{"compound": "cleavage of adsorbed SiBr3N(CH3)2 into adsorbed SiBr2N(CH3)2 and one Br adatom on the Si-terminated (021) face of TiSi2 in the C49 structure (lattice constants ordered a < c < b)", "method": "rev-vdW-DF2", "Si-Br bond length in the transition state (breaking bond) [Å]": 2.54, "TS imaginary mode frequency with a frozen slab (absolute value) [cm^-1]": 63, "net charge on the adsorbate at the saddle point (Bader partitioning) [e]": -0.46, "ZPVE correction to the forward barrier height [eV]": -0.02}